Simulation summary

Formula & Symmetry & Method & r2SCAN band gap without spin-orbit coupling [eV] \\
\hline
C$_{14}$H$_{20}$N$_{2}$S$_{2}$ & P$\bar{1}$, triclinic & r2SCAN meta-GGA & 3.22 \\
CsTlBe$_{2}$F$_{8}$ & C2/m, monoclinic & r2SCAN meta-GGA & 3.92 \\
LiInZrS4 & Imma & r2SCAN meta-GGA & 1.61 \\
HfTiS6 & Pm & r2SCAN meta-GGA & 0.86 \\
LaNbPt$_{2}$Sn$_{2}$ & Pmn2$_{1}$, orthorhombic & r2SCAN meta-GGA & 0.59 \\
NaTaSb2O8 & Cmmm & r2SCAN meta-GGA & 2.39 \\
Ca$_{2}$RuP$_{4}$ & Pbca, orthorhombic & r2SCAN meta-GGA & 0.47 \\
ramsayite (Na$_{2}$Ti$_{2}$Si$_{2}$O$_{9}$) & - & r2SCAN meta-GGA & 3.83 \\
Li$_{2}$SrHfF$_{8}$ & I$\bar{4}$, tetragonal & r2SCAN meta-GGA & 7.80 \\
C$_{6}$H$_{8}$ClNO$_{2}$ & P$\bar{1}$, triclinic & r2SCAN meta-GGA & 3.17 \\
Sr$_{2}$LaPaS$_{6}$ & R3, rhombohedral & r2SCAN meta-GGA & 2.36 \\
AsBr6RbTl2 & No. 148 & r2SCAN meta-GGA & 3.17 \\